Calculated properties

* MoSe6Ta3 (space group R3): PBEsol (remark: doubtful: the average over energy may be far from the value at the Fermi level itself, and can even change the other way) DOS within ~0.2 eV of E_F 0.615 states/eV per atom
* rhombohedral graphite (C) (space group R-3m), started as R-3m (form 2): GFN1-xTB (tight binding) total energy with respect to the P63/mmc structure 0.37 meV atom⁻¹
* Pb2AlTaO6 (space group Fm-3m): PBEsol (remark: doubtful; without LO-TO splitting) ω_max(Γ) 826 1/cm
* RbScHf2O6 (space group Amm2), at 2.5 GPa: PBE (remark: doubtful) average electron effective mass 1.90 m_e
* AlInN4Sc2 (space group P3m1): PBEsol (remark: doubtful: it includes the strain energy of another functional's geometry) enthalpy of formation -1.17 eV per atom
* CdO2Zn (space group R3m): r²SCAN elastic stiffness coefficient c33 221.1 GPa, elastic stiffness coefficient c44 15.88 GPa, polycrystalline Poisson's ratio ν (Hill average) 0.408, polycrystalline longitudinal sound velocity 4.927 km/s, isotropic aggregate V_S 1.944 km/s, elastic Debye temperature θ_D 272.8 K
* Hf4Si5W (space group R-3m), pressure: 9 GPa: LDA DOS within ~0.2 eV of E_F 0.321 states/eV per atom
* GeSb4SnTe8, 2D slab, +2% uniaxial strain along the shortest lattice vector, other dimensions fixed: PBE conduction band minimum below the vacuum level 4.39 eV
* baddeleyite-type NbNO (space group P21/c), -1.5% biaxial strain in the (001) plane: MACE-MPA-0 (machine-learned potential) strain-induced change in total energy 6.261 meV atom⁻¹, average of the two in-plane principal stresses (tension taken as positive) -6.153 GPa
* AlN4Sc3 (space group I4/mmm), -0.5% (001) biaxial strain: PET-MAD-S 1.6 (machine-learned potential) (remark: without LO-TO splitting) ω_max(Γ) 606 1/cm
* C3Ga3Sc (space group P-6m2): PBEsol enthalpy of formation 0.62 eV per atom
* Cl8Li6Zn (space group Fm-3m): PBE average electron effective mass 0.52 m_e